Crystal, Symmetry, Functional, Atomic volume [Å3/atom]
Cd₂Cs₃S₆V, C2/c, DFT-r2SCAN, 34
CTi₂Zr, P3̄m1, DFT-r2SCAN, 16